First-principles data

## hydrogen at 125 °C in palladium with 10 vacancies per million lattice sites
VASP (PBEsol) results
migration barrier: 0.318 eV
trap's binding energy: 0.182 eV
log10 of the apparent Sieverts' constant in mol/(m³ Pa^½): 3.54
log10 of the permeability in mol/(m s Pa^½): -6.945

## hydrogen in copper with 100 ppm of titanium at 300°C
DFT (PBE) results
migration barrier: 0.355 eV
trap's binding energy: 0.177 eV

## hydrogen at 475 °C in tungsten with 8 vacancies per million lattice sites
Our DFT code (LDA) results
migration barrier: 0.152 eV
trap's binding energy: 1.24 eV
log10 of the apparent D in m²/s: -11.81
log10 of the apparent Sieverts' constant in mol/(m³ Pa^½): -1.22

## hydrogen in rhodium with 10 ppm of iridium at −1.5 GPa and 175°C
DFT (PBE) results
remark: positive pressure is hydrostatic tension
migration barrier: 0.493 eV
trap's binding energy: -0.0128 eV